DFT results

* tetragonal ZnNa<sub>2</sub>SiSe<sub>4</sub> [I-4], at 4 GPa: CAM-B3LYP calculated E<sub>gap</sub> 5.94 eV
* trigonal PtZrTiS<sub>6</sub> [P3m1], at 3 GPa: TM calculated E<sub>gap</sub> 0.00 eV
* PbHgSe2 [P4/mmm], on the lattice of PbHgTe2: hybrid DFT (HSE06) calculated E<sub>gap</sub> 0.00 eV
* cubic AuGeSb [F-43m], +1% uniaxial strain along [110]: WC calculated E<sub>gap</sub> 0.00 eV